Computed values

## 3C-SiC [F-43m], Ag at the Si position, neutral, 3 unpaired electrons, 1e20 defects/cm³
PBEsol (partly with r2SCAN force constants) + T-matrix and Boltzmann transport results
remark: the same calculation in r2SCAN missed its lab check; leaves out scattering by the defect's spin or reorientation; from a small supercell, whose images affect the defect strongly
average defect scattering rate of 2 THz phonons from the force-constant difference alone: 0.13 ns⁻¹
average defect scattering rate of 3 THz phonons from the force-constant difference alone: 0.77 ns⁻¹
average defect scattering rate of 4 THz phonons from the force-constant difference alone: 3.2 ns⁻¹
average defect scattering rate of 6 THz phonons from the force-constant difference alone: 87 ns⁻¹
average defect scattering rate of 8 THz phonons from the force-constant difference alone: 110 ns⁻¹
average defect scattering rate of 12 THz phonons from the force-constant difference alone: 87 ns⁻¹